DFT results

## reaction Rh(hfac)(CO)2(g) + 3 (CH3)2NNH2(g) → Rh(s) + 3 CH3NCH2(g) + 3 HCN(g) + 4 CO(g) + 1/2 H2(g) + 6 HF(g), hfac: hexafluoroacetylacetonate
r²SCAN+rVV10//rev-vdW-DF2 results
remark: this method missed its lab check, putting depositions too far uphill
electronic reaction energy: 6.84 eV
reaction free energy with each gas at 1 bar (200 °C): -3.59 eV
reaction free energy with each gas at 1 bar (300 °C): -5.52 eV
reaction free energy with each gas at 1 bar (400 °C): -7.45 eV

## reaction Mo(N(CH3)2)4(g) + 8 H2O(g) → Mo(s) + 8 CO(g) + 20 H2(g) + 2 N2(g)
RPBE//rev-vdW-DF2 results
remark: this method missed its lab check, putting depositions too far uphill
electronic reaction energy: 14.03 eV
reaction free energy with each gas at 1 bar (200 °C): -3.22 eV
reaction free energy with each gas at 1 bar (300 °C): -5.92 eV
reaction free energy with each gas at 1 bar (400 °C): -8.66 eV